Computed values

B4 Fe2 Ni1 Pt1 (Pm, #6), -3% biaxial strain in the (001) plane / DFT (r2SCAN) / density of states within about 0.2 eV of the Fermi level: 0.385 states/eV per atom / spin polarisation near the Fermi level: -12.18 % / largest spin moment on one atom: 2.068 μB